Simulation summary

compound & symmetry & functional & result \\
\hline
monoclinic Mn(H$_2$PO$_4$)$_2$·2H$_2$O & P2$_1$/c & r2SCAN+U+rVV10 & hole DOS effective mass 17 m₀; effective density of states in the valence band at 300 K 1.8e+21 cm⁻³; separation of the two highest valence bands in the VBM spin channel 0.01 eV \\
HfPdZnAl & F-43m & r²SCAN & Hf 5d orbital occupancy per atom 3.4; DOS-weighted average of E − E$_F$ over occupied Hf 5d states -3.12 eV; Pd 4d orbital occupancy per atom 9.2; DOS-weighted average of E − E$_F$ over occupied Pd 4d states -4.33 eV; Zn 3d orbital occupancy per atom 9.9; DOS-weighted average of E − E$_F$ over occupied Zn 3d states -8.23 eV \\